{"formula": "clean Ir(111)", "case": "Co atom (in C11H10Co2O5; bonded to 5 C and Co) of the adsorbed product of the step CCTBA → CO* + C11H10Co2O5* (CCTBA dissociates at its Co-C bond), at a coverage of 0.98/nm²", "xc": "PBEsol ΔSCF on r2SCAN+rVV10 geometries", "remark": "not checked against measurements; the product may have lower forms; a charge-transfer final state, so the main line may lie higher; less sure for a transition metal in a compound", "core-level Co 2p3/2 binding-energy shift (relative to Co bonded to 5 C and Co in gaseous CCTBA, after adding the adsorbate-free surface's work function) [eV]": -1.52}
{"formula": "clean W(110)", "case": "surface W atom (bonded to 10 W, and to 2 C of the adsorbate; 0.1 Å above the adsorbate-free surface's top heavy atom; one of 2 alike) beside intact adsorbed Pt(MeCp)Me3, at a coverage of 0.88/nm²", "xc": "r2SCAN ΔSCF on r2SCAN+rVV10 geometries", "remark": "its lab check passed, but had no case like this; partly dissociated, with a bond stretched by over 18%; at best metastable, as a reacted form is lower", "EB(W 4f7/2) (EF = 0, calibrated to one experimental line) [eV]": 31.16, "ΔBE(W 4f7/2) vs. the substrate peak [eV]": -0.23, "W 4f7/2 BE shift from the substrate line (initial-state part only) [eV]": -0.10, "W 4f7/2 core-level shift from the substrate line (final-state part only) [eV]": -0.13}
{"formula": "P diffusion along the coincidence interface of Mo(001) with TiN(001)", "case": "commensurate 8:9 interface supercell, rotated 45°, TiN strained -0.7%/-0.7%", "xc": "RPBE", "remark": "the same calculation in r2SCAN missed its lab check; an idealized interface", "activation energy Q for diffusion parallel to [010], incl. any defect formation [eV]": 2.86, "activation energy Q for diffusion parallel to [1̄00], incl. any defect formation [eV]": 2.86, "activation energy difference relative to bulk diffusion, along the easiest direction [eV]": -0.76, "activation energy in the easiest direction minus the bulk value, plus the segregation energy [eV]": -3.17}
{"formula": "gallium monoarsenide (GaAs)", "case": "gallium-sulfur pair (Ga_As–S_As), charge 0, spin 1/2, about C1 symmetry, nucleus: As with 4 Ga at 2.45 to 2.49 Å, 3.94 Å from the atom with the most spin", "xc": "HSE06", "remark": "sensitive to the k-mesh", "net spin within the atom's Voronoi cell [electrons]": 0.065, "atomic s spin population ρs (PAW sphere) [electrons]": 0.003, "Np↑ − Np↓ in the atom's PAW sphere [electrons]": 0.033, "d-orbital spin population in the atom's PAW sphere [electrons]": 0.001}